Simulation summary

Formula & Theory & Remark & Electron barrier [eV] & Hole barrier [eV] \\
\hline
Fm-3m Ag(110) on C2/c Nb2O5(001), fit 4 & r2SCAN+rVV10 with HSE06 band edges & this method failed a lab check: a barrier's change between two metals on one substrate & 0.273 & 3.83 \\
cubic Li$_2$AgSb (110) with a hexagonal Mg (0001) overlayer & r2SCAN+rVV10 with HSE06 band edges & this method failed a lab check: a barrier's change between two metals on one substrate & 0.710 & -0.0452 \\
monoclinic Ga$_2$O$_3$ (100) with a cubic HoTe (100) overlayer & r2SCAN+rVV10 with HSE06 band edges & this method failed a lab check: a barrier's change between two metals on one substrate; 4f levels left out & 0.0346 & 4.13 \\
hexagonal InGaO$_3$ (11$\bar{2}$0) with a tetragonal Ta$_2$B (001) overlayer & r2SCAN+rVV10 with HSE06 band edges & this method failed a lab check: a barrier's change between two metals on one substrate & -0.140 & 3.44 \\